First-principles data

At the r2SCAN+rVV10 level, amorphous 75.8ZrO₂-24.2Nb₂O₅ (mol%) (remark: a learned potential made the glass) shows a density of 5.200 g/cm³, a Young modulus of 118 GPa, an average number of nearest neighbors per cation of 6.27, an average bond length of 2.081 angstrom and an E_form of -3.33 eV per atom.
At the r2SCAN+rVV10 level, amorphous In₁₁Ge₂₃Se₆₆ (remark: a learned potential made the glass) shows a density of 4.454 g/cm³, a Young modulus of 18.2 GPa, an average atomic coordination of 2.84, an average bond length of 2.467 angstrom and an E_form of -0.288 eV per atom.
At the r2SCAN with HSE06's shift level, amorphous Ge20As5S45Te30 (remark: a learned potential made the glass; this method failed a lab check: Tauc gap, between like materials) shows a computed E_g (Tauc) of 1.02 eV.
At the r²SCAN level, amorphous Al76Zr18Si6 oxide (remark: a learned potential made the glass) shows a DC dielectric constant of 10.6.